Calculations on a substrate-free HfO₂ film with a thickness of 8 cation layers, cut parallel to the (101) plane of the polar Pca21 crystal (polar axis [001], HF-covered surfaces (1 HF/36 Å² each)) with r2SCAN+rVV10 (remark: not checked against measurements; sensitive to the arrangement of H; the k-mesh can miss a band edge) yield an electron affinity (from the bulk band edge, polarization's positive face) of 1.69 eV and an electron affinity (from the bulk band edge, polarization's negative face) of 4.30 eV.

With one-shot HSE06 on r2SCAN+rVV10 orbitals and geometries, we obtain for a substrate-free Hf₀.₅Zr₀.₅O₂ film with a thickness of 6 cation layers, cut parallel to the (001) plane of the polar Pca21 crystal (polar axis along [001], Hf and Zr ordered in alternate layers, 1×2 supercell, F⁻ adsorbates (positive face) paired with substitutional F_O (negative face), 3 of each per 53 Å²) (remark: not checked against measurements; it may have no barrier to the lower form; only metastable; the k-mesh can miss a band edge) an electron affinity (from the bulk band edge, polarization's positive face) of 2.60 eV and an electron affinity (from the bulk band edge, polarization's negative face) of 2.75 eV.

With r2SCAN+rVV10, we obtain for an unsupported (111) nanosheet of 5 cation layers taken from the cubic P4̄3m polymorph of ZrO₂ (bare slab, symmetry preserved) (remark: not checked against measurements; keeps its phase only while its symmetry is held; the k-mesh can miss a band edge) an electron affinity (from the bulk band edge, face with the higher vacuum level) of 3.03 eV and an electron affinity (from the bulk band edge, face with the lower vacuum level) of 2.96 eV.

With one-shot HSE06 on r2SCAN+rVV10 orbitals and geometries, we obtain for a freestanding (001)-oriented rutile TiO₂ (P42/mnm) film 9 cation layers thick (zero adsorbate coverage) (remark: not checked against measurements; one-shot gaps come out too wide in this compound; the k-mesh can miss a band edge) an electron affinity (from the bulk band edge, mean of both faces) of 2.74 eV.